Simulation summary

| crystal | space group | theory | remark | Eg^PBE0 [eV] |
|---|---|---|---|---|
| CsScO2 | P63/mmc | PBE0 | - | 4.56 |
| TmBO3 | Cmcm | PBE0 | 4f levels left out | 8.18 |
| CsCuSc2O4 | P-6m2 | PBE0 | - | 3.39 |
| CsLuO2 | P63/mmc | PBE0 | - | 4.75 |